Crystal	Space group	Case	experimental value	Theory	Remark	Result
magnesium iron rhodium oxide (Mg$_2$Fe$_3$RhO$_8$)	R$\bar{3}$m, No. 166	-	-	r2SCAN+U	-	energy of formation -1.96 eV/atom
lanthanum silicide (La$_5$Si$_4$)	P4$_1$2$_1$2, No. 92	-	-	DFT (PBEsol)	-	bulk modulus 60 GPa
ZnCrB$_2$O$_6$	R$\bar{3}$, No. 148	start: HSE06	-	G0W0@HSE06	-	band gap by G0W0 from HSE06 2.32 eV; least direct gap within one spin by G0W0 from HSE06 2.76 eV; splitting of the conduction edge between the spins by G0W0 from HSE06 1.54 eV; splitting of the valence edge between the spins by G0W0 from HSE06 0.45 eV
Gd3Mg2AlSi2O12	I41/acd	-	-	HSE06 hybrid DFT	-	calculated band gap 5.26 eV
neodymium nickel silicide (NdNiSi$_2$)	Cmcm, No. 63	(100) slab, spin-restricted	-	r2SCAN meta-GGA	-	surface energy 1.58 J/m2
intermetallic Hf$_2$Ti$_2$RuIr$_3$	Amm2, No. 38	(001) slab, sites: 2	-	RPA, on RPBE's structures	-	adsorption energy of CO in the RPA -1.69 eV
GeMoO$_4$	Cmmm, No. 65	-	-	r2SCAN+U	-	energy of formation -1.96 eV/atom
barium lead hafnium sulfide (BaPb$_2$Hf$_2$S$_7$)	Cmc2$_1$, No. 36	-	-	r2SCAN meta-GGA	-	bulk modulus 57 GPa
tantalum niobium sulfide (Ta$_3$NbS$_6$)	P6$_3$22, No. 182	(0001) slab, slab: large	-	r2SCAN meta-GGA	-	adsorption energy of H by r2SCAN -0.82 eV
Ni6IrPd	Fm-3m	interstitial H	-	r2SCAN meta-GGA	-	binding energy of one added H atom -0.21 eV; volume that one added H atom takes up 3.0 Å³; change of the cell's net moment with one H atom added -0.16 μB; net moment lost on adding one H atom 0.16 μB
NiFeTiZrSb$_2$	R3m, No. 160	-	-	HSE06 hybrid DFT	-	calculated least direct gap 1.79 eV; calculated band gap with spin-orbit coupling 1.50 eV
zinc beryllium sulfide (ZnBe$_2$S$_3$)	Cc, No. 9	(010) slab	-	r2SCAN meta-GGA	-	surface energy 0.63 J/m2
Ca6ZrO8	Fm-3m	-	-	HSE06 hybrid DFT	-	calculated band gap 5.76 eV
nickel copper gallium silicide (Ni$_6$Cu$_3$Ga$_2$Si)	P$\bar{3}$m1, No. 164	-	-	r2SCAN meta-GGA	-	density 8.82 g/cm³; energy above competing phases 34 meV/atom; cohesive energy 4.43 eV/atom; states at Fermi level 0.33 per eV per atom
SiO2	P-1	-	SiO2 (alpha, P3121): formation enthalpy = -3.1471 eV/atom (298 K)	r2SCAN meta-GGA	-	energy of formation -3.00 eV/atom
3R-ZrCl$_2$	-	-	-	HSE06+D3	-	calculated band gap 1.38 eV
intermetallic Ru$_2$GaAl	Fm$\bar{3}$m, No. 225	-	-	r2SCAN meta-GGA	-	calculated band gap 0.00 eV
intermetallic Y$_9$Co$_8$Ga$_7$	Pm, No. 6	-	-	r2SCAN meta-GGA	-	energy of formation -0.37 eV/atom
magnesium tin fluoride (MgSnF$_6$)	R$\bar{3}$, No. 148	-	-	HSE06 hybrid DFT	-	calculated least direct gap 7.85 eV
ZnMgSi$_2$P$_4$	I$\bar{4}$, No. 82	(110) slab	-	r2SCAN+rVV10	from the mean of two faces 0.5 eV apart	semilocal electron affinity 4.12 eV; semilocal ionisation energy 5.65 eV
BaAl3Si	P4/mmm	-	-	r2SCAN meta-GGA	-	bulk modulus 47 GPa
barium tin telluride (BaSn$_2$Te$_2$)	P$\bar{3}$m1, No. 164	(11$\bar{2}$2) slab	-	r2SCAN+rVV10	perhaps lowered by a distortion	surface energy 0.46 J/m2
CaAl2S4	Fddd	-	-	an estimate of Ce³⁺'s light (r2SCAN+U ΔSCF and a learned potential's force constants)	-	estimated Stokes shift of Ce³⁺ 0.10 eV; estimated width of each of Ce³⁺'s two emission bands at 300 K 124 meV
mercury cadmium palladium oxide (Hg$_8$Cd$_7$PdO$_{16}$)	P2$_1$/c, No. 14	species: O2	-	HSE06 hybrid DFT	-	energy to give off O2 0.95 eV per molecule; mass that the first step gives off as O2 0.9 %